DFT results

DFT (PBEsol) gives Mo diffusion along the Σ9 (114)[1-10] symmetric tilt grain boundary in bcc W (remark: the same calculation in r2SCAN missed its lab check) a vacancy-mediated migration barrier of substitutional Mo on W sites along [1-10], as an Mo–vacancy pair of 1.89 eV, a vacancy-mediated migration barrier of substitutional Mo on W sites along [22-1], as an Mo–vacancy pair of 1.89 eV, an E_m^[1-10] (Mo interstitial/interstitialcy) of 0.91 eV and an E_m^[22-1] (Mo interstitial/interstitialcy) of 1.52 eV.